Task: estimate the r²SCAN result for C15 Co$_{2}$Hf.
Answer: spin wave stiffness parameter D$_{sw}$ 447 meV Å² and A$_{exch}$ 8.9 pJ/m

Task: estimate the HSE06 result for the $\mathrm{Si_{Al}}$–$\mathrm{F_{O}}$ center in rhombohedral perovskite AlLaO$_{3}$ (remark: at or just beyond a band edge in HSE06).
Answer: ε(+2/0) − E$_{v}$ 5.65 eV and E$_{c}$ − ε(+2/0) -0.18 eV

Task: estimate the r²SCAN + spin-orbit coupling result for AlGa$_{2}$Sb$_{3}$ (space group I$\bar{4}$m2, no. 119) (remark: The undoped crystal's own electrons and holes change the coefficient by 10 μV/K or more up to 10¹⁹ per cm³ at 900 K, and the second set's often at heavier doping and lower temperature too. Those values hang on the gap, and on giving electrons and holes the same relaxation time. r2SCAN usually makes a gap too narrow. HSE06 gives these bands a gap of 0.96 eV).
Answer: undoped electrical conductivity over relaxation time along the a axis at 300 K 3.8e-06 ×10¹⁸ per Ω m s

Q: What does r²SCAN+rVV10 with HSE06 band edges give for Gd on Cd's site in Cu2CdSiTe2Se2 (space group Fmm2) (in the growth that favours it most)?
A: The formation energy (charge +1, Fermi level at VBM) is 0.93 eV, the formation energy (charge 0, Fermi level at VBM) is 2.09 eV and the formation energy (charge -1, Fermi level at VBM) is 3.67 eV.

Task: estimate the r²SCAN result for Li4Au2InAl (space group P-4m2).
Answer: gold electric field gradient (V$_{zz}$) 3.64 ×10²¹ V/m², η$_{Q}$(Au) 0.78, magnitude of C$_{Q}$(Au) 48.1 MHz and highest Au NQR frequency 26.4 MHz

Q: What does r²SCAN + spin-orbit coupling give for Fe$_{3}$Hf$_{2}$Si (space group P6$_{3}$/mmc, no. 194)?
A: The anisotropy constant K is -2.62 MJ/m³ and the anisotropy energy E$_{ani}$ is -0.46 meV per magnetic atom.

Task: estimate the r²SCAN result for the 197Au Mössbauer spectrum of Sr6Au2N3Cl (space group P-3m1).
Answer: ΔE$_{Q}$(Au) 1.04 mm/s, gold electric field gradient (V$_{zz}$) 9.83 ×10²¹ V/m² and η$_{Q}$(Au) 0.00

Task: estimate the r²SCAN+rVV10 result for the 197Au Mössbauer spectrum of AuGaBi3 (space group Ima2).
Answer: ΔE$_{Q}$(Au) 1.82 mm/s, gold electric field gradient (V$_{zz}$) 16.7 ×10²¹ V/m² and η$_{Q}$(Au) 0.37

Q: What does r²SCAN with HSE06 band edges give for the point defect $\mathrm{F_{O}}$ in beta-NbON (assuming phase equilibrium with the bulk decomposition products) (remark: further charges may be stable)?
A: The defect formation energy at mid-gap is -0.57 eV.

Task: estimate the HSE06 + spin-orbit coupling result for free carriers (electrons) in TiPb$_{4}$O$_{6}$ (space group Cc, no. 9).
Answer: Seebeck coefficient (1e+21 cm⁻³ doping, 300 K) -37 μV K⁻¹

Task: estimate the r²SCAN + spin-orbit coupling result for Ca2Ga2Se2S3 (space group P-3m1).
Answer: Seebeck coefficient at zero doping and T = 600 K -866 μV K⁻¹

Q: What does r²SCAN give for Ir$_{3}$Zr$_{2}$Si (space group R$\bar{3}$m, no. 166)?
A: The magnitude of C$_{Q}$(Ir) is 289 MHz and the highest Ir NQR frequency is 150 MHz.